Calculated properties

HSE06 hybrid DFT gives Fe on Al's site in alpha-Al2O3 [R-3c] (charge +2, spin 3/2, about C3 symmetry, nucleus: Al with 6 O at 1.82 to 2.03 Å, 2.84 Å from the atom with the most spin, mean of 3 alike) (remark: the isotropic part lacks core polarization) an isotropic ²⁷Al hyperfine coupling a of 3.44 MHz and an axial ²⁷Al hyperfine coupling b (A∥ = a + 2b) of 1.11 MHz.
PBEsol on HSE06 geometries gives an Al vacancy in w-AlN (charge 0, spin 3/2, about C3v symmetry, nucleus: Al with 4 N at 1.87 to 1.89 Å, 1.88 Å from the atom with the most spin, mean of 3 alike) (remark: the isotropic part lacks core polarization) an isotropic ²⁷Al hyperfine coupling a of -6.26 MHz and an axial ²⁷Al hyperfine coupling b (A∥ = a + 2b) of 0.40 MHz.